First-principles data

isolated neutral Se–Br atom pair, pair energy minus the sum of the isolated-atom energies, lowest state found | scalar-relativistic MP2 (remark: not checked against measurements) | interaction energy (2 Å apart) -1.623 eV | interaction energy (2.2 Å apart) -2.348 eV
an isolated pair of neutral B and Pb atoms, lowest electronic state found, relative to the separate atoms | scalar-relativistic Hartree-Fock (remark: not checked against measurements) | interaction energy (0.2 Å apart) 6523.0 eV | interaction energy (0.25 Å apart) 4062.1 eV | interaction energy (0.3 Å apart) 2683.3 eV | interaction energy (0.35 Å apart) 1828.1 eV | interaction energy (0.4 Å apart) 1286.0 eV | interaction energy (0.45 Å apart) 934.0 eV